Simulation summary

Calculations on MoBr2Cl2 (space group C2/m) with r2SCAN+U+rVV10 yield a hole mass (at 8° from the normal to the ab plane) of 3.2 m_e and a hole mass (along b) of 6.1 m_e.